{"formula": "Ga4AsSb3", "sg": "Cm", "case": "neutral Ga vacancy (site 3 of 6), 32-atom cell, from the pure elements", "xc": "r²SCAN+D3(BJ)", "remark": "doubtful: it includes the strain energy of another functional's geometry", "formation energy [eV]": 2.5}
{"formula": "monoclinic UFe4Al8", "sg": "C2/m", "case": "neutral aluminum vacancy defect (12-fold site), 26-atom supercell, elemental reference states", "xc": "r2SCAN", "remark": "doubtful: it includes the strain energy of another functional's geometry", "formation energy [eV]": 2.8}
{"formula": "orthorhombic Ti4MoSi3", "sg": "Cmmm", "case": "neutral hydrogen in an interstitial position, 32-atom supercell, elemental reference states", "xc": "r²SCAN+D3(BJ)", "formation energy [eV]": -0.4}
{"formula": "trigonal SnGe5", "sg": "P3m1", "case": "neutral germanium-on-tin antisite defect (site 1 of 2), Sn-rich case, periodic cell with 48 atoms", "xc": "r2SCAN", "formation energy [eV]": -0.2}
{"formula": "monoclinic FeCoAs4", "sg": "P2/m", "case": "neutral cobalt vacancy defect, 24-atom supercell, elemental reference states", "xc": "r2SCAN", "remark": "doubtful: it includes the strain energy of another functional's geometry", "formation energy [eV]": 2.5}
{"formula": "tetragonal ordered Ta0.5Nb0.5Mo3", "sg": "P4/mmm", "case": "neutral tantalum-on-niobium antisite defect, 32-atom supercell, elemental reference states", "xc": "PBEsol", "formation energy [eV]": -0.1}
{"formula": "tetragonal PdZn3", "sg": "I4/mmm", "case": "neutral zinc-on-palladium antisite defect, Zn-rich case, periodic cell with 36 atoms", "xc": "r2SCAN", "formation energy [eV]": 0.1}
{"formula": "trigonal ordered Ta0.5Nb0.5C", "sg": "P31m", "case": "neutral tantalum vacancy defect (3-fold site), 36-atom supercell, elemental reference states", "xc": "PBEsol", "formation energy [eV]": 2.9}
{"formula": "monoclinic RuCu5", "sg": "C2/m", "case": "neutral carbon in an interstitial position, Ru-rich case, periodic cell with 30 atoms", "xc": "PBEsol", "formation energy [eV]": 1.3}
{"formula": "MgIn5Se8", "sg": "I-4m2", "case": "neutral N interstitial, 28-atom cell, from the pure elements", "xc": "PBEsol", "remark": "doubtful: it relaxed to a cell whose proportions differ from the given one's by over 8%", "formation energy [eV]": 2.1}
{"formula": "trigonal WMo3SSe7", "sg": "P3m1", "case": "neutral selenium vacancy defect (site 2 of 7), 36-atom supercell, elemental reference states", "xc": "r2SCAN", "remark": "doubtful: it includes the strain energy of another functional's geometry", "formation energy [eV]": 3.0}
{"formula": "InGa5Al2N8", "sg": "C222", "case": "neutral Ga vacancy (site 2 of 3), 32-atom cell, from the pure elements", "xc": "SevenNet-l3i5 (machine-learned potential)", "formation energy [eV]": 7.1}
{"formula": "monoclinic Ni7Sn8", "sg": "P2/m", "case": "neutral tin vacancy defect (next to 5 Ni and 1 Sn), Ni-rich case, periodic cell with 30 atoms", "xc": "SOGGA", "remark": "doubtful: it includes the strain energy of another functional's geometry", "formation energy [eV]": 1.9}
{"formula": "tetragonal SrPtCuAs2", "sg": "P4/nmm", "case": "neutral native arsenic interstitial, 30-atom supercell, elemental reference states", "xc": "HSE06", "remark": "doubtful: it includes the strain energy of another functional's geometry", "formation energy [eV]": 2.2}
{"formula": "Ti2TaAl9", "sg": "Fmmm", "case": "neutral Ti vacancy, 36-atom cell, from the pure elements", "xc": "PBEsol", "formation energy [eV]": 2.4}
{"formula": "tetragonal LiCa2NTe", "sg": "P4/mmm", "case": "neutral copper in an interstitial position, 30-atom supercell, elemental reference states", "xc": "PET-OMat-S (machine-learned potential)", "formation energy [eV]": 2.1}
{"formula": "tetragonal Y2Rh3GaGe4", "sg": "P-4m2", "case": "neutral gallium-on-rhodium antisite defect (4-fold site), 30-atom supercell, elemental reference states", "xc": "r2SCAN", "formation energy [eV]": 1.0}
{"formula": "monoclinic Ga6PAs2Sb3", "sg": "Cm", "case": "neutral antimony vacancy defect (site 2 of 3), 36-atom supercell, elemental reference states", "xc": "BEEF-vdW", "remark": "doubtful: it includes the strain energy of another functional's geometry", "formation energy [eV]": 1.7}
{"formula": "tetragonal CaCu2Sb2O4Se2", "sg": "I4/mmm", "case": "neutral copper-on-antimony antisite defect, 44-atom supercell, elemental reference states", "xc": "MACE-MPA-0 (machine-learned potential)", "remark": "doubtful: it includes the strain energy of another functional's geometry", "formation energy [eV]": 2.2}
{"formula": "monoclinic In5GaP3As3", "sg": "Pm", "case": "neutral indium vacancy defect (site 2 of 5), 24-atom supercell, elemental reference states", "xc": "r²SCAN+rVV10", "remark": "doubtful", "formation energy [eV]": 3.7}
{"formula": "tetragonal Ca2Cu3ZnGa4", "sg": "P-4m2", "case": "neutral gallium vacancy defect (site 1 of 3), 30-atom supercell, elemental reference states", "xc": "r²SCAN+D3(BJ)", "remark": "doubtful: it includes the strain energy of another functional's geometry", "formation energy [eV]": 1.8}
{"formula": "monoclinic Rh6PtGa", "sg": "C2/m", "case": "neutral gallium-on-platinum antisite defect, 32-atom supercell, elemental reference states", "xc": "PBEsol", "formation energy [eV]": -1.3}
{"formula": "pyrite-type palladium pernitride", "case": "neutral lithium in an interstitial position, Pd-rich case, periodic cell with 48 atoms", "xc": "PBEsol", "formation energy [eV]": 0.9}
{"formula": "RuO2", "sg": "P42/mnm", "case": "neutral O vacancy, 24-atom cell, O-rich", "xc": "PBEsol", "formation energy [eV]": 3.8}